With HSE06 on r2SCAN+rVV10 geometries, we obtain for tetragonal (P42/nmc) Hf0.5Zr0.5O2 with C on 1.56% of the anion sites and compensating vacancies on 1.56% of the O sites (stress-free, one quasi-random Hf16Zr16CO62 cell) (remark: not checked against measurements) an energy of the highest filled state with respect to the polar Pca2_1 phase's, with the anions as the alignment reference of 0.09 eV and a conduction band edge relative to that of the polar Pca21 phase, with levels aligned at the anions of 0.43 eV.

With TASK, we obtain for a vacant As site close to the coherent, pseudomorphic In0.5Al0.5As/In0.5Ga0.5As(001) interface (d_int = 5.1 Å in In0.5Al0.5As (interface #1), 1NN shell: 2 Al, 2 In) (remark: one site in one model; one charge is only metastable; includes a wider rearrangement of the stack; the same calculation in HSE06 missed its lab check) an ε(-1/-2) − E_VBM, In0.5Ga0.5As of 1.39 eV.